First-principles data

Task: estimate the PBEsol result for Mn diffusion along the Σ27 (115)[1-10] symmetric tilt grain boundary in fcc Cu (remark: the same calculation in r2SCAN missed its lab check).
Answer: ΔE_seg (reference: most stable solute site in bulk Cu, negative = segregation favored) -0.19 eV